Formula & Symmetry & System & Method & Remark & Density of states within about 0.4 eV of the Fermi level [states/eV per atom] \\
\hline
perovskite-type ScRh$_3$B & - & neutral Sc$_{Rh}$, supercell of 40 atoms & LDA & - & 0.412 \\
β-AuSe & C2/m & Sb$_{Se}$, on 1 of 18 sublattice sites & PBE+D3(BJ) & - & 0.241 \\
Hf2Se3Te & P3m1 & I substituting for Se (site 2 of 3), 1 in 12 & vdW-DF2 & - & 0.249 \\
ThIr & Cmcm & Ga$_{Ir}$, on 1 of 12 sublattice sites & r²SCAN & doubtful: the average over energy may be far from the value at the Fermi level itself, and can even change the other way & 0.576 \\
Sc$_4$IrCuZn$_2$ & R$\bar{3}$m & Ca$_{Sc}$ (next to 1 Cu, 3 Ir and 4 Zn), on 1 of 16 sublattice sites & PBEsol & doubtful: the average over energy may be far from the value at the Fermi level itself, and can even change the other way & 0.653 \\
BaSr$_3$Pb$_4$ & Cm & - & r²SCAN & - & 0.402 \\
HfZrCN & R3m & neutral H$_{i}$, supercell of 28 atoms & r²SCAN & - & 0.216 \\
TaTi$_5$C$_4$Si$_2$ & P3m1 & - & r2SCAN+rVV10 & - & 0.291 \\